Calculated properties

formula  space group  case  theory  PBEsol energy relative to the mixture of competing phases [meV/atom]
Li2CaSiO4  I-42m  compare: mixture  PBEsol against the same mixture  -14